First-principles data

PBEsol on r²SCAN geometries gives Ta substituting for Si (Ta$_{Si}$) in NiSi$_2$ [Fm$\bar{3}$m, no. 225] (remark: not checked against measurements) a solution energy (against bulk Ta and bulk Si) of 0.98 eV.
optB86b-vdW on r²SCAN geometries predicts that Mn substituting for N (Mn$_{N}$) in Ta$_5$N$_6$ [P6$_3$/mcm, no. 193] (remark: not checked against measurements; a structure wasn't relaxed in its final electronic state; the lone guest isn't fully relaxed) has a solution energy (against bulk Mn and N2) of 3.91 eV.